Calculated properties

Within HSE06, Zn$_3$Se$_2$O (space group #36) (remark: doubtful: it includes the strain energy of another functional's geometry) is found to have a ΔE$_{mix}$ vs. P63mc ZnO and P63mc ZnSe of 69.06 meV atom⁻¹.